Bi_6 adsorbed on the (2×1) O/Mo(110) surface with 0.50 ML O in triply coordinated sites, lowest form found, unreacted with the surface by RPBE (remark: the same calculation in r2SCAN+rVV10 missed its lab check; a larger cell may hold a lower, longer shape; rests on an intact structure that is metastable against reacting with the surface; a cluster changed between flat and heaped in this method; the flat form isn't level) -> energy to detach one atom as an isolated adatom -0.07 eV
Au_6 cluster on the clean InP(110) surface, lowest form found, unreacted with the surface by r2SCAN+rVV10 (remark: this method missed its lab check; may include a change of the surface itself; rests on an intact structure that is metastable against reacting with the surface; the flat form isn't level) -> energy to detach one atom as an isolated adatom 0.89 eV
Ni_6/TiO2(110) (rutile, clean surface), lowest form found, unreacted with the surface by GGA-PBEsol (remark: the same calculation in r2SCAN+rVV10 missed its lab check; the program warned about an electronic state; depends on the slab's thickness) -> energy to detach one atom as an isolated adatom 0.97 eV
6-atom Ir nanocluster on the CH3-capped Si(111) surface, one CH3 per top Si atom, lowest form found, unreacted with the surface by rev-vdW-DF2 (remark: the same calculation in r2SCAN+rVV10 missed its lab check; may include a change of the surface itself; an atom lies within the surface; a much lower form counts as reacted only by a slightly stretched bond; includes the cost of raising sunken adatoms to the surface; a larger cell may hold a lower, longer shape; rests on an intact structure that is metastable against reacting with the surface) -> energy to detach one atom as an isolated adatom 0.13 eV
Fe5/MoS2 monolayer, freestanding, with 1 in 16 top S atoms vacant, lowest form found, unreacted with the surface by GGA-PBEsol (remark: the same calculation in r2SCAN+rVV10 missed its lab check; each separated part has a vacancy of its own; rests on an intact structure that is metastable against reacting with the surface) -> energy to detach one atom as an isolated adatom 0.11 eV, energy to split into adsorbed clusters of 3 and 2 atoms 0.21 eV